amorphous Al2O3/amorphous InGaZn4O7 heterostructure, Zn atom (bonded to 4 O at 1.93 to 2.05 Å; 5.3 Å into the amorphous InGaZn4O7 from the interface) in a stack by HSE06 hybrid DFT (remark: one small model of the interface) => IAO partial charge on Zn in the ground state 1.50 e
amorphous HfO2 on amorphous InGaZnO4, Zn atom (bonded to 4 O at 1.96 to 2.04 Å; 1.9 Å from the defect's centre; 1.2 Å into the amorphous HfO2 from the interface) at an O vacancy with added 2 F (charge +2; 0.9 Å into the amorphous HfO2 from the interface) in a stack by HSE06 hybrid DFT (remark: one small model of the interface; includes a wider rearrangement of the stack; atoms move off their sites) => IAO partial charge on Zn in the ground state 1.53 e
amorphous Al2O3 on amorphous InGaZnO4, Zn atom (bonded to 4 O at 1.92 to 2.06 Å; 6.7 Å into the amorphous InGaZnO4 from the interface) in a stack by HSE06 hybrid DFT (remark: one small model of the interface) => IAO partial charge on Zn in the ground state 1.51 e
amorphous SiO2/amorphous InGaZnO4 heterostructure, Zn atom (bonded to 4 O at 1.91 to 2.10 Å; 2.7 Å from the defect's centre; 0.4 Å into the amorphous InGaZnO4 from the interface) at an O vacancy with added 2 H (charge +4; 0.8 Å into the amorphous SiO2 from the interface) in a stack by HSE06 hybrid DFT (remark: one small model of the interface; includes a wider rearrangement of the stack; the passivant doesn't stay bonded at the defect) => IAO partial charge on Zn in the ground state 1.55 e